rVV10 gives Ag substituting for Sn in SnTiNb2S8 in C2 (1 in 4) a density of states within about 0.4 eV of the Fermi level of 0.338 states/eV per atom.
DFT-PBEsol predicts that a neutral Pt vacancy (12-fold site) in orthorhombic Pt2PdAl in Fmmm (32-atom cell, chemical potentials of the pure elements) has a formation energy of 2.06 eV.